DFT results

Q: What does revTPSS give for V2WMoTe8 (P3m1) (-0.5% biaxial strain in the (0001) plane)?
A: The net spin moment is 0.15 Bohr magnetons per atom.

Task: estimate the r2SCAN meta-GGA result for cubic Mn5Ni3O12 (Im-3).
Answer: net spin moment 0.05 Bohr magnetons per atom

Task: estimate the DFT-LDA result for monoclinic CdNiCl4 (C2/m).
Answer: net spin moment 0.33 Bohr magnetons per atom

Q: What does GGA-PBE give for Sr2MgIrO6 (Fm-3m) (-3.6% biaxial strain in the (001) plane, other dimensions held) (remark: not the ground state)?
A: The net spin moment is 0.14 Bohr magnetons per atom.

Q: What does GGA-PBE give for cubic TaMoCo4 (F-43m)?
A: The net spin moment is 0.27 Bohr magnetons per atom.

Q: What does AM05 give for WCrRu2N4 (P3m1) (remark: not the ground state; doubtful: differences from other cells or methods may come from unequal k-meshes, smearings or other settings)?
A: The net spin moment is 0.17 Bohr magnetons per atom.

Q: What does DFT-LDA give for hexagonal MgMn6Sn6 (P6/mmm)?
A: The net spin moment is 1.02 Bohr magnetons per atom.

Q: What does rev-vdW-DF2 give for CrSe2 (Pa-3)?
A: The net spin moment is 0.70 Bohr magnetons per atom.

Task: estimate the r2SCAN meta-GGA result for warwickite-type Fe2BO4 (Pnma).
Answer: net spin moment 0.04 Bohr magnetons per atom

Q: What does revPBE give for cubic Cr3Si (Fm-3m) (remark: doubtful)?
A: The net spin moment is 0.47 Bohr magnetons per atom.

Q: What does WC give for orthorhombic CoNiB (Fmmm)?
A: The net spin moment is 0.00 Bohr magnetons per atom.

Q: What does DFT-LDA give for trigonal TiYAl2O6 (P-3m1) (applied [1-100]–[0001] shear of +6.75%)?
A: The net spin moment is 0.10 Bohr magnetons per atom.

Task: estimate the PBE+D3(BJ) result for hexagonal ZrVS4 (P-6m2) (fixed ZrMoS4 cell) (remark: doubtful).
Answer: net spin moment 0.14 Bohr magnetons per atom

Q: What does DFT-LDA give for FeCoPt (C2/m) (+3% biaxial strain in the (100) plane, other dimensions held)?
A: The net spin moment is 1.57 Bohr magnetons per atom.

Q: What does GGA-PBE give for tetragonal MnFeCo (I4mm) (remark: doubtful)?
A: The net spin moment is 0.46 Bohr magnetons per atom.

Task: estimate the GGA-PBEsol result for GdB12 (Fm-3m) (-1% uniaxial strain along [110]).
Answer: net spin moment 0.53 Bohr magnetons per atom